First-principles data

[r2SCAN+rVV10] PdTe2Th [P3m1]: electron eff. mass (ab plane) = 0.62 m_e, effective mass of electrons along the crystallographic c axis = 1.6 m_e
[r2SCAN meta-GGA] Ba3Dy2O5Cl2 [I4/mmm]: electron eff. mass (ab plane) = 0.53 m_e, effective mass of electrons along the crystallographic c axis = 1.2 m_e
[r2SCAN+rVV10] LaPu2Te6Tl3 [C2/m]: electron effective mass at 3° from the a axis = 6.4 m_e, effective mass of electrons at an angle of 3° to the normal of the ab plane = 30 m_e, electron effective mass along b = 34 m_e
[r2SCAN meta-GGA] PbBiO(PO4) [P-1]: effective mass of electrons at an angle of 14° to [10−1] = 0.49 m_e, effective mass of electrons at an angle of 4° to [101] = 0.59 m_e, conduction-band effective mass 13° off the ac-plane normal = 2.5 m_e
[r2SCAN meta-GGA] SrHf7O15 [P-1]: electron effective mass at 6° from the a axis = 12 m_e, effective mass of electrons at an angle of 26° to [011] = 40 m_e
[r2SCAN meta-GGA] Li3N3SrTc [R-3]: electron eff. mass (ab plane) = 1.5 m_e, effective mass of electrons along the crystallographic c axis = 3.6 m_e
[r2SCAN+rVV10] AgBaBr3 [C2/m]: effective mass of electrons at an angle of 9° to [101] = 0.31 m_e, electron effective mass perpendicular to that direction = 0.40 m_e
[r2SCAN meta-GGA] O2SScY [P4mm]: electron eff. mass (ab plane) = 1.0 m_e, effective mass of electrons along the crystallographic c axis = 0.78 m_e
[r2SCAN meta-GGA] F11LaZr2 [Ibam]: electron effective mass along the a axis = 2.1 m_e, electron effective mass along b = 2.4 m_e
[r2SCAN+U] CrO7P2 [P2_1/c]: effective mass of electrons at an angle of 15° to [101] = 3.2 m_e, electron effective mass along b = 11 m_e, electron effective mass along [10−1] = 29 m_e
[r2SCAN+U] As2Co3O8 [I-4]: electron eff. mass (ab plane) = 0.38 m_e, effective mass of electrons along the crystallographic c axis = 0.45 m_e
[r2SCAN+rVV10] KPt2Se3 [R-3m]: electron eff. mass (ab plane) = 0.32 m_e, effective mass of electrons along the crystallographic c axis = 0.53 m_e
[r2SCAN meta-GGA] BaCs2Cu2F7 [I4/mmm]: electron eff. mass (ab plane) = 4.6 m_e
[r2SCAN+U] CrIrO6Sn [P4_2nm]: electron eff. mass (ab plane) = 1.1 m_e, effective mass of electrons along the crystallographic c axis = 4.6 m_e
[r2SCAN+U] F2Fe2O8PbV2 [C2/m]: electron effective mass along the a axis = 4.8 m_e, electron effective mass along b = 8.4 m_e
[r2SCAN meta-GGA] CrMg2N4Zn [I-42m]: electron eff. mass (ab plane) = 0.66 m_e, effective mass of electrons along the crystallographic c axis = 4.4 m_e